[ωB97X-D3(BJ)] gaseous SbCl2(OtBu)⁺, doublet, cation of: (tert-butoxo)dichloroantimony (remark: the ion is at best metastable): highest chlorine atomic spin population (Hirshfeld) = 0.02, spin population on t-BuO (Hirshfeld) = 0.95